At the HSE06 level, the Rb2MgCl2Br2 (001) surface (I4/mmm) (8.4 Å film) shows a calculated band gap Eg of 5.6 eV. At the HSE06 level, In4Ga2SbP5 (C2/m) shows a calculated band gap Eg of 0.0 eV. According to HSE06, CsLiCu2Br4 (I222) has a calculated band gap Eg of 3.8 eV. According to r²SCAN, the Au3GeSb (100) surface (P-1) (8.5 Å film) has a calculated band gap Eg of 0.0 eV.